Relaxed structures from a DFT study of Li on Zn's site next to a vacancy of Se in ZnSe (F-43m)

They can include metastable forms and reference structures, such as a clean host or a free molecule. Learned potentials proposed many of the starting structures, and made any amorphous part.

A periodic cell (LiSe127Zn127, charge +1), relaxed in r2SCAN:
255
Lattice="-11.3332 11.3332 11.3332 11.3332 -11.3332 11.3332 11.3332 11.3332 -11.3332" pbc="T T T"
Zn 11.713 8.147 -8.146
Zn 8.146 11.714 -8.146
Se 9.891 7.068 -7.067
Se 7.067 9.892 -7.067
Zn 5.66 5.661 -5.661
Zn 11.339 5.63 -5.629
Zn 8.514 8.514 -5.61
Zn 5.629 11.339 -5.629
Zn 11.322 11.323 -5.62
Se 15.58 4.254 -4.254
Se 7.082 7.083 -4.25
Se 12.75 7.087 -4.253
Se 7.086 12.751 -4.253
Se 4.253 15.58 -4.254
Se 4.249 4.249 -4.249
Se 9.907 4.24 -4.24
Se 4.239 9.907 -4.24
Se 9.919 9.919 -4.219
Zn 5.653 2.825 -2.825
Zn 11.334 2.825 -2.825
Zn 17.005 2.842 -2.842
Zn 2.825 5.654 -2.825
Zn 8.496 5.664 -2.821
Zn 14.17 5.665 -2.83
Zn 5.663 8.496 -2.821
Zn 11.346 8.488 -2.809
Zn 2.825 11.335 -2.825
Zn 8.488 11.346 -2.809
Zn 5.665 14.171 -2.83
Zn 2.841 17.005 -2.842
Se 4.234 1.414 -1.414
Se 9.913 1.416 -1.416
Se 15.585 1.422 -1.421
Se 21.209 1.425 -1.425
Se 1.414 4.234 -1.414
Se 7.078 4.248 -1.418
Se 12.748 4.253 -1.419
Se 4.247 7.078 -1.418
Se 9.915 7.081 -1.413
Se 1.416 9.913 -1.416
Se 7.08 9.915 -1.413
Se 4.252 12.748 -1.419
Se 1.421 15.586 -1.421
Se 1.425 21.209 -1.425
Li 0.149 0.15 -0.15
Zn 5.667 0.011 -0.011
Zn 11.326 0 0
Zn 16.952 -0.01 0.011
Zn 2.821 2.822 0.034
Zn 8.496 2.835 -0.001
Zn 14.16 2.835 -0.004
Zn 0.011 5.668 -0.011
Zn 5.667 5.668 0.002
Zn 11.333 5.665 0.006
Zn 2.834 8.497 -0.001
Zn 8.502 8.502 0.006
Zn 0 11.327 0
Zn 5.664 11.334 0.006
Zn 2.835 14.161 -0.004
Zn -0.011 16.953 0.011
Se 4.264 -1.416 1.416
Se 9.915 -1.415 1.415
Se 15.551 -1.414 1.414
Se 7.082 1.42 1.416
Se 12.746 1.42 1.411
Se 18.396 1.454 1.375
Se -1.417 4.264 1.416
Se 4.257 4.257 1.418
Se 9.914 4.25 1.415
Se 15.569 4.266 1.405
Se 1.419 7.083 1.416
Se 7.085 7.085 1.414
Se 12.746 7.088 1.416
Se -1.416 9.915 1.415
Se 4.25 9.915 1.415
Se 9.918 9.918 1.418
Se 1.419 12.747 1.411
Se 7.088 12.746 1.416
Se -1.415 15.552 1.414
Se 4.266 15.57 1.405
Se 1.454 18.397 1.375
Se 1.425 1.425 1.457
Zn 5.677 -2.831 2.831
Zn 11.326 -2.831 2.831
Zn 16.942 -2.819 2.819
Zn 8.497 0.002 2.828
Zn 14.142 0.013 2.845
Zn 2.883 0.057 2.798
Zn 5.671 2.843 2.831
Zn 11.327 2.833 2.828
Zn 0.057 2.883 2.798
Zn 16.966 2.874 2.83
Zn -2.831 5.678 2.831
Zn 2.843 5.672 2.831
Zn 8.5 5.669 2.829
Zn 14.158 5.678 2.835
Zn 0.002 8.497 2.828
Zn 5.669 8.5 2.829
Zn 11.335 8.506 2.836
Zn -2.831 11.327 2.831
Zn 2.833 11.327 2.828
Zn 8.505 11.335 2.836
Zn 0.013 14.142 2.845
Zn 5.677 14.159 2.835
Zn -2.819 16.943 2.819
Zn 2.873 16.966 2.83
Se 4.25 -4.247 4.247
Se 9.918 -4.248 4.248
Se 7.088 -1.416 4.25
Se 9.917 1.413 4.245
Se 15.586 1.418 4.247
Se 12.752 4.243 4.24
Se -4.248 4.25 4.247
Se -1.417 7.088 4.25
Se 9.916 7.083 4.245
Se -4.248 9.919 4.248
Se 1.413 9.918 4.245
Se 7.083 9.917 4.245
Se 4.242 12.753 4.24
Se 1.417 15.586 4.247
Se 15.583 -4.25 4.251
Se 1.454 -1.374 4.27
Se 12.746 -1.418 4.252
Se 4.274 1.425 4.269
Se -1.375 1.454 4.27
Se 1.424 4.275 4.269
Se 7.088 4.255 4.251
Se 4.254 7.089 4.251
Se -1.418 12.746 4.252
Se -4.251 15.583 4.25
Zn 11.335 5.662 5.646
Zn 5.661 11.336 5.646
Zn 5.671 -5.667 5.667
Zn 11.331 -5.665 5.665
Zn 2.873 -2.83 5.7
Zn 8.504 -2.833 5.664
Zn 14.154 -2.837 5.67
Zn 5.686 0.003 5.672
Zn 11.327 0 5.668
Zn 2.841 2.842 5.661
Zn 8.497 2.826 5.656
Zn 14.163 2.838 5.668
Zn -2.83 2.874 5.7
Zn -5.667 5.672 5.667
Zn 0.002 5.687 5.672
Zn 5.666 5.666 5.661
Zn -2.833 8.504 5.664
Zn 2.825 8.498 5.656
Zn 8.502 8.502 5.655
Zn -5.666 11.332 5.665
Zn 0 11.328 5.668
Zn -2.838 14.154 5.67
Zn 2.837 14.164 5.668
Se 9.915 -7.076 7.076
Se 12.751 -4.255 7.085
Se 7.082 -4.244 7.078
Se 4.266 -1.405 7.097
Se 9.918 -1.419 7.083
Se 1.421 1.422 7.081
Se 7.093 1.42 7.091
Se 12.752 1.415 7.081
Se 9.927 4.236 7.067
Se -1.406 4.266 7.097
Se 4.253 4.254 7.086
Se -4.245 7.082 7.078
Se 1.419 7.093 7.091
Se 7.086 7.086 7.083
Se 12.757 7.065 7.059
Se -7.076 9.915 7.076
Se -1.419 9.919 7.083
Se 4.236 9.928 7.067
Se 9.917 9.917 7.069
Se -4.256 12.751 7.085
Se 1.415 12.753 7.081
Se 7.064 12.758 7.059
Zn 11.39 8.535 8.45
Zn 8.534 11.39 8.45
Zn 11.299 -8.511 8.512
Zn 8.502 -5.661 8.49
Zn 5.677 -2.835 8.508
Zn 11.333 -2.836 8.499
Zn 2.835 0.004 8.506
Zn 8.504 -0.006 8.5
Zn 0.004 2.835 8.506
Zn 5.665 2.83 8.496
Zn 11.337 2.828 8.498
Zn 8.503 5.633 8.459
Zn -2.836 5.678 8.508
Zn 2.83 5.665 8.496
Zn -5.662 8.503 8.49
Zn -0.006 8.505 8.5
Zn 5.633 8.503 8.459
Zn -8.512 11.3 8.512
Zn -2.837 11.334 8.499
Zn 2.827 11.338 8.498
Se 7.064 -7.059 9.909
Se 9.917 -4.251 9.913
Se 4.242 -4.24 9.914
Se 1.419 -1.411 9.92
Se 7.088 -1.415 9.92
Se -1.412 1.42 9.92
Se 4.252 1.42 9.918
Se 9.921 1.414 9.914
Se -4.24 4.243 9.914
Se 1.419 4.253 9.918
Se 7.086 4.253 9.916
Se -7.059 7.065 9.909
Se -1.416 7.088 9.92
Se 4.253 7.087 9.916
Se 9.958 7.064 9.879
Se -4.251 9.918 9.913
Se 1.413 9.922 9.914
Se 7.063 9.959 9.879
Zn 8.147 8.147 10.953
Zn 8.535 -8.45 11.276
Zn 5.661 -5.646 11.331
Zn 2.833 -2.828 11.339
Zn 8.505 -2.836 11.331
Zn 0 0 11.34
Zn 5.664 -0.005 11.333
Zn -2.829 2.833 11.339
Zn 2.825 2.825 11.332
Zn 8.488 2.809 11.32
Zn 5.629 5.63 11.327
Zn -5.647 5.662 11.331
Zn -0.006 5.665 11.333
Zn -8.45 8.535 11.276
Zn -2.836 8.506 11.331
Zn 2.809 8.488 11.32
Se 7.083 -4.245 12.749
Se -4.245 7.083 12.749
Se 4.25 -1.414 12.752
Se 1.416 1.416 12.753
Se 7.08 1.413 12.751
Se 4.239 4.24 12.759
Se -1.415 4.25 12.752
Se 1.412 7.081 12.751
Se 7.067 7.068 12.775
Zn 5.669 -2.829 14.166
Zn 2.834 0.001 14.17
Zn 0 2.835 14.17
Zn 5.663 2.821 14.17
Zn -2.83 5.669 14.166
Zn 2.821 5.664 14.17
Se 4.254 -4.251 15.578
Se 1.419 -1.415 15.584
Se -1.416 1.42 15.584
Se 4.247 1.418 15.588
Se 1.417 4.248 15.588
Se -4.252 4.255 15.578
Zn 2.843 -2.831 16.995
Zn 0.011 0.011 16.999
Zn -2.831 2.843 16.995
Zn 2.825 2.825 17.013
Se 1.414 1.414 18.432

A periodic cell (LiSe127Zn127, charge -1), relaxed in r2SCAN:
255
Lattice="-11.3332 11.3332 11.3332 11.3332 -11.3332 11.3332 11.3332 11.3332 -11.3332" pbc="T T T"
Li 11.221 11.222 -11.175
Zn 10.826 9.016 -8.665
Zn 9.017 10.826 -8.666
Se 15.555 7.102 -7.095
Se 9.924 7.155 -7.119
Se 7.156 9.925 -7.12
Se 12.69 9.921 -7.127
Se 9.92 12.69 -7.127
Se 7.101 15.555 -7.095
Zn 5.665 5.666 -5.651
Zn 11.314 5.721 -5.702
Zn 16.974 5.683 -5.681
Zn 8.478 8.478 -5.664
Zn 14.11 8.529 -5.711
Zn 5.72 11.314 -5.702
Zn 8.529 14.111 -5.712
Zn 5.683 16.975 -5.681
Se 9.923 4.27 -4.261
Se 15.579 4.255 -4.251
Se 12.743 7.094 -4.253
Se 4.27 9.924 -4.261
Se 9.918 9.918 -4.258
Se 7.093 12.744 -4.253
Se 4.254 15.579 -4.251
Se 4.245 4.246 -4.245
Se 7.075 7.076 -4.226
Zn 5.65 2.82 -2.82
Zn 11.333 2.846 -2.84
Zn 17.006 2.841 -2.831
Zn 2.82 5.65 -2.82
Zn 8.501 5.66 -2.823
Zn 14.16 5.676 -2.84
Zn 5.66 8.501 -2.823
Zn 11.323 8.51 -2.84
Zn 2.846 11.333 -2.84
Zn 8.51 11.324 -2.84
Zn 5.675 14.16 -2.84
Zn 2.841 17.006 -2.831
Se 4.232 1.411 -1.413
Se 9.917 1.421 -1.422
Se 15.614 1.405 -1.401
Se 7.079 4.243 -1.413
Se 12.762 4.245 -1.412
Se 18.422 4.234 -1.401
Se 4.242 7.079 -1.413
Se 9.921 7.082 -1.41
Se 15.585 7.076 -1.412
Se 1.421 9.918 -1.422
Se 7.081 9.921 -1.41
Se 4.244 12.762 -1.412
Se 1.404 15.614 -1.401
Se 7.075 15.586 -1.412
Se 4.234 18.423 -1.401
Zn 11.332 0.004 -0.001
Zn 2.794 2.794 0.039
Zn 8.492 2.825 0.004
Zn 14.191 2.83 0.003
Zn 19.838 2.763 -0.006
Zn 17.005 5.649 0.003
Zn 5.658 5.659 0.005
Zn 11.341 5.663 0.002
Zn 2.824 8.493 0.004
Zn 8.5 8.5 0.001
Zn 14.169 8.494 0.001
Zn 0.004 11.333 -0.001
Zn 5.662 11.341 0.002
Zn 2.829 14.191 0.003
Zn 8.494 14.17 0.001
Zn 5.649 17.005 0.002
Zn 2.762 19.838 -0.006
Zn 17.054 0.035 0.062
Zn 0.034 17.054 0.062
Se 4.22 -1.414 1.418
Se 15.594 -1.415 1.417
Se 1.399 1.4 1.43
Se 7.075 1.41 1.417
Se 12.758 1.413 1.414
Se -1.414 4.221 1.418
Se 4.245 4.246 1.416
Se 9.918 4.244 1.415
Se 15.647 4.189 1.433
Se 1.409 7.075 1.417
Se 7.081 7.082 1.416
Se 12.772 7.062 1.424
Se 4.243 9.918 1.415
Se 9.917 9.917 1.421
Se 1.412 12.758 1.414
Se 7.061 12.772 1.424
Se -1.416 15.595 1.417
Se 4.188 15.647 1.433
Se 18.61 1.24 1.479
Se 1.24 18.61 1.479
Zn 5.64 -2.815 2.821
Zn 11.331 -2.827 2.837
Zn 2.796 0.029 2.844
Zn 8.491 -0.003 2.834
Zn 14.177 -0.002 2.836
Zn 17.13 2.712 2.795
Zn 0.029 2.796 2.844
Zn 5.655 2.829 2.835
Zn 11.337 2.826 2.829
Zn -2.816 5.641 2.821
Zn 14.21 5.626 2.822
Zn 2.829 5.655 2.835
Zn 8.499 5.662 2.829
Zn -0.004 8.491 2.834
Zn 5.662 8.5 2.829
Zn 11.346 8.492 2.828
Zn -2.828 11.332 2.837
Zn 2.825 11.338 2.829
Zn 8.492 11.347 2.828
Zn -0.003 14.178 2.836
Zn 5.626 14.21 2.822
Zn 2.712 17.131 2.795
Zn 17.008 -2.79 2.878
Zn -2.791 17.009 2.878
Se 9.917 1.413 4.249
Se 15.614 1.402 4.237
Se 7.084 4.249 4.249
Se 12.764 4.236 4.241
Se 4.248 7.084 4.249
Se 9.92 7.079 4.241
Se 1.412 9.918 4.249
Se 7.078 9.921 4.241
Se 4.235 12.765 4.241
Se 1.402 15.615 4.237
Se 9.917 -4.248 4.252
Se 15.589 -4.248 4.255
Se 7.078 -1.42 4.252
Se 12.754 -1.415 4.255
Se 4.257 1.417 4.265
Se 1.417 4.257 4.265
Se -1.42 7.078 4.252
Se -4.249 9.917 4.252
Se -1.416 12.754 4.255
Se -4.248 15.589 4.255
Zn 11.328 -5.671 5.675
Zn 8.493 -2.836 5.669
Zn 14.172 -2.832 5.676
Zn 0.024 0.024 5.654
Zn 5.661 -0.002 5.673
Zn 11.336 0.002 5.673
Zn 2.834 2.834 5.669
Zn 8.498 2.829 5.664
Zn 14.193 2.82 5.653
Zn -0.003 5.661 5.673
Zn 5.666 5.666 5.663
Zn 11.346 5.661 5.651
Zn -2.836 8.493 5.669
Zn 2.829 8.498 5.664
Zn 8.506 8.506 5.654
Zn -5.671 11.328 5.675
Zn 0.002 11.337 5.673
Zn 5.661 11.347 5.651
Zn -2.833 14.173 5.676
Zn 2.82 14.194 5.653
Se 7.076 -4.256 7.083
Se 12.752 -4.252 7.086
Se 4.231 -1.423 7.072
Se 9.917 -1.419 7.085
Se 1.425 1.426 7.103
Se 7.087 1.415 7.089
Se 12.758 1.424 7.084
Se -1.424 4.232 7.072
Se 9.925 4.247 7.075
Se 4.255 4.255 7.089
Se -4.256 7.076 7.083
Se 1.415 7.087 7.089
Se 7.087 7.087 7.076
Se 12.753 7.073 7.069
Se -1.419 9.918 7.085
Se 4.247 9.925 7.075
Se 9.917 9.917 7.065
Se -4.253 12.752 7.086
Se 1.424 12.759 7.084
Se 7.072 12.754 7.069
Zn 8.494 -5.683 8.504
Zn 5.653 -2.835 8.49
Zn 11.331 -2.841 8.504
Zn 2.836 -0.002 8.502
Zn 8.503 -0.002 8.504
Zn -0.003 2.837 8.502
Zn 5.669 2.835 8.501
Zn 11.345 2.845 8.51
Zn -2.835 5.654 8.49
Zn 2.834 5.669 8.501
Zn 8.506 5.661 8.482
Zn -5.683 8.494 8.504
Zn -0.002 8.503 8.504
Zn 5.661 8.507 8.482
Zn 11.39 8.551 8.483
Zn -2.841 11.332 8.504
Zn 2.845 11.345 8.51
Zn 8.55 11.39 8.483
Se 12.744 -7.101 9.92
Se 9.916 -4.259 9.917
Se 1.418 -1.419 9.923
Se 7.08 -1.421 9.913
Se -1.42 1.418 9.923
Se 4.256 1.417 9.922
Se 9.921 1.421 9.916
Se 1.417 4.256 9.922
Se 7.09 4.256 9.917
Se -1.421 7.081 9.913
Se 4.256 7.09 9.917
Se 9.946 7.087 9.893
Se -4.259 9.916 9.917
Se 1.42 9.921 9.916
Se 7.086 9.947 9.893
Se 12.71 9.928 9.942
Se 9.927 12.71 9.942
Zn 8.269 8.27 11.114
Zn 11.323 -5.697 11.34
Zn 8.499 -2.842 11.33
Zn 0 0 11.334
Zn 5.672 -0.002 11.336
Zn 2.831 2.831 11.333
Zn 8.509 2.839 11.338
Zn -0.003 5.673 11.336
Zn 5.652 5.652 11.334
Zn -2.843 8.499 11.33
Zn 2.839 8.509 11.338
Zn -5.697 11.323 11.34
Se 9.917 -1.418 12.747
Se -1.419 9.917 12.747
Se 7.089 -4.259 12.751
Se 4.255 -1.42 12.751
Se 1.417 1.417 12.753
Se 7.089 1.419 12.752
Se 4.246 4.247 12.757
Se -1.42 4.256 12.751
Se -4.259 7.09 12.751
Se 1.419 7.09 12.752
Se 7.066 7.067 12.786
Zn 5.676 -2.841 14.165
Zn 2.839 -0.001 14.168
Zn -0.002 2.839 14.168
Zn 5.673 2.833 14.175
Zn -2.841 5.677 14.165
Zn 2.832 5.674 14.175
Se 4.262 -4.263 15.578
Se 1.423 -1.42 15.58
Se -1.421 1.423 15.579
Se 4.251 1.418 15.586
Se -4.264 4.263 15.578
Se 1.418 4.252 15.586
Zn 2.845 -2.841 16.996
Zn 0.006 0.006 16.997
Zn -2.841 2.846 16.996
Zn 2.824 2.825 17.013
Se 4.243 -1.416 18.419
Se 1.412 1.413 18.423
Se -1.416 4.243 18.419
Zn 2.791 -0.035 19.87
Zn -0.035 2.792 19.87
